First-principles data

| crystal | symmetry | system | functional | result |
|---|---|---|---|---|
| 6H-RuBaO3 | P63/mmc, no. 194 | K on the Ba site (site 1 of 2), 1 in 6 | HSE06 hybrid DFT | substitution energy E_sub 3.50 eV |
| NiIr2O6 | P42/mnm, no. 136 | (001) surface, 13.9 Å film | DFT (PBEsol) | N(E) within ~0.2 eV of EF 0.602 states/eV per atom; spin polarisation near the Fermi level -5.79 %; max. atomic spin moment ms 1.207 Bohr magnetons |